Calculated properties

Compound, Case, Theory, Remark, Result
"TiO₂:Nd,H (rutile, 1 Nd_Ti + 1 H_i in 16 f.u.)", "most stable ordering identified (P1), optimized at zero stress, undistorted rutile axes labeled so that a ≤ b", GGA-PBEsol, "not checked against measurements; the rutile cell is partly reconstructed; the rutile cell can't hold a distortion that may lower it; the cell is polar, so this may be a frozen ferroelectric's response; undoped rutile TiO2 comes out much too soft; includes local shifts around the defects", ionic contribution to the polarization based on formal charges 13.0 μC/cm2
CH₃NH adsorbed on tetragonal MoSi₂(110) with mixed Mo/Si termination, -, r2SCAN+rVV10//rev-vdW-DF2, the same calculation in rev-vdW-DF2 missed its lab check, "E_form (ref. CH₄(g), NH₃(g), H₂(g)) 0.16 eV"